With DFT (PBEsol), we obtain for ordered Ga₀.₇₅Al₀.₂₅As₀.₇₅Sb₀.₂₅ (Pm) a formation enthalpy of -0.26 eV per atom.

With DFT (PBE), we obtain for ordered In₀.₅Ga₁.₅O₃ (R32) (remark: doubtful: it includes the strain energy of another functional's geometry) a formation enthalpy of -1.68 eV per atom.

With MACE-MPA-0 (machine-learned potential), we obtain for NbLuPb₂O₆ (Fm3̄m) a formation enthalpy of -2.40 eV per atom.

Calculations on WTiO₅ (Amm2) with r2SCAN+rVV10 (remark: doubtful: it includes the strain energy of another functional's geometry) yield a formation enthalpy of -2.67 eV per atom.

Calculations on In₂CuAgSe₄ (Aem2) with r2SCAN meta-GGA (remark: doubtful: it includes the strain energy of another functional's geometry) yield a formation enthalpy of -0.50 eV per atom.

Calculations on TiVC2 (R-3m) with DFT (PBE) yield a formation enthalpy of -0.68 eV per atom.

With MACE-MPA-0+D3(BJ) (machine-learned potential), we obtain for Zn₂Cd₂Be₃Te₇ (R3m) a formation enthalpy of -0.27 eV per atom.

With PBE+D3(BJ), we obtain for a sheet of ordered In₀.₅Ga₀.₅Se a formation enthalpy of -0.45 eV per atom.